Calculated properties

Q: What does scalar-relativistic r²SCAN give for an isolated neutral Sb–La atom pair (ΔE = E_pair − ΣE_atom, lowest electronic state identified) (remark: not checked against measurements; r2SCAN's free La atom has a configuration that isn't the lowest in CCSD(T))?
A: The interaction energy at a separation of 1.2 Å is 145.6 eV, the interaction energy at a separation of 1.3 Å is 101.5 eV, the interaction energy at a separation of 1.4 Å is 71.02 eV, the interaction energy at a separation of 1.5 Å is 49.46 eV, the interaction energy at a separation of 1.6 Å is 33.99 eV and the interaction energy at a separation of 1.8 Å is 15.33 eV.